Calculated properties

| Crystal | Space group | Case | Theory | Remark | Smallest-magnitude principal value of the ⁴⁵Sc hyperfine tensor [MHz] | Middle-magnitude principal ⁴⁵Sc HFCC [MHz] | Principal ⁴⁵Sc hyperfine coupling constant (largest in magnitude) [MHz] | Core-polarisation contribution to A_iso(⁴⁵Sc) [MHz] |
|---|---|---|---|---|---|---|---|---|
| monoclinic hafnium oxide | - | complex formed by scandium substituting for hafnium and silicon substituting for hafnium, charge -2, spin 1/2, about C1 symmetry, nucleus: Sc with 7 O at 2.05 to 2.31 Å, part of the defect, 2.88 Å from the atom with the most spin | DFT-HSE06 | transition-metal guests' couplings missed their lab check | 5.34 | 5.66 | 7.69 | -0.04 |
| HfZrO4 | Pc | Sc on Hf's site, polar orthorhombic phase, Hf and Zr in alternate (001) planes, charge 0, spin 1/2, about C1 symmetry, nucleus: Sc with 7 O at 2.11 to 2.32 Å, part of the defect, 2.16 Å from the atom with the most spin | DFT-HSE06 | transition-metal guests' couplings missed their lab check; a lower, rearranged state exists | -14.3 | -14.6 | -15.3 | 1.47 |